Within r2SCAN+D3(BJ), monoclinic Au1 Ga1 S1 Se1 [Cm, no. 8] (+1% biaxial strain parallel to (001), zero out-of-plane strain) is found to have a total energy per atom referenced to zero strain of 1.963 meV per atom and a mean in-plane stress (negative in compression) of 1.528 GPa.
Within PBE+D3(BJ), monoclinic ordered Sb2Te0.75Se2.25 [Pm, no. 6] (uniaxially strained by -1% along [010]) is found to have an a of 11.45 angstrom, a b-axis lattice constant of 4.011 angstrom, a lattice parameter c of 11.99 angstrom, a calculated density of 6.231 g cm⁻³, an average nearest-neighbour interatomic distance of 2.724 angstrom and a d_min(Te–first shell) of 2.938 angstrom.
tetragonal Ca2 Nb1 O6 Ti1 [P4/mmm, no. 123] was studied in PBE, where its mean atomic volume equals 12.4 A^3/atom.
monoclinic Al1 Ga1 N6 Sc4 [C2/m, no. 12] was studied in PBEsol0, where its theoretical smallest valence-to-conduction band gap at the same k-point equals 3.367 eV.
Within PBE+D3(BJ), monoclinic La1 Nb1 S4 [Cm, no. 8] (at a pressure of 1.5 GPa) is found to have a density of states within about 0.2 eV of the Fermi energy of 0.555 states/eV per atom.
Within PBEsol, hollandite RbRu4O8 (biaxially strained by +3.6% in the (001) plane) is found to have a perpendicular strain ε_⊥ along the (001) normal of -1.794 %.
Within PBEsol, Ge5Si [P3m1] (at 1 GPa) is found to have a volume change of -1.305 %.
Within PBEsol, orthorhombic Co1 Mg1 O2 [Pmn21, no. 31] (biaxially strained by -1% in the (010) plane) is found to have a maximum site-projected spin moment of 2.351 μ_B, a total energy per atom referenced to zero strain of 1.150 meV per atom and a mean in-plane stress (negative in compression) of -1.487 GPa.